Calculated properties

O interstitial at the coincidence-site-lattice interface between B20 CoSi(001) and N-terminated TiN(111), one solute atom per 1.15 nm², matched at 6:15 surface cells, rotated by 0°, TiN strained by 1.5% and -2.4%
functional: RPBE
remark: not checked against measurements; an idealized interface, with no sites tried inside the TiN; the host has moments that may be an artifact; the interface was relaxed in a higher electronic state
segregation energy at the most stable site, relative to an interstitial site in bulk CoSi (negative = favourable): -3.05 eV